clean TiN(100) vs. amorphous Si3N4 (4.3 NH2/nm², 4.3 NH/nm²), initial uptake of RuO4 after the inhibitor ethanol (100 Pa; a layer with a one-molecule gap in each cell wherever it stays), precursor at 10 Pa by transition-state theory on optB88-vdW//r2SCAN+rVV10 (no better than guessing on published processes) (remark: r2SCAN+rVV10 missed its lab check on sticking probabilities; first steps on ideal surfaces, not a film's selectivity; one patch of a glass that a learned potential made; the limits are for a further step that takes 1 s or no time; the slab has a lower form; this approach missed its lab check on selectivity; uptake on Si3N4 is rough; uptake on TiN(100) is rough) -> lower end of the estimated range of log10 of the TiN(100) versus Si3N4 uptake-rate ratio at 350 °C 6.7, upper limit of the base-10 logarithm of the uptake rate on TiN(100) relative to Si3N4 at 350 °C 8.4